formula; system; functional; remark; C_Q(¹⁷O) [MHz]
non-crystalline InGaZnO4 formed by cooling at 3 kelvin per picosecond; "O atom (bonded to 2 In and 1 Zn; 3.43 Å from the defect) at interstitial H (charge +1; as a hydroxyl; nearest metals In at 2.6 Å, Zn at 2.6 Å, In at 2.6 Å, Ga at 2.7 Å and Zn at 2.9 Å)"; HSE06 on r2SCAN geometries; "such values missed their lab check; a learned potential made the glass; includes a lasting rearrangement of the glass"; 5.05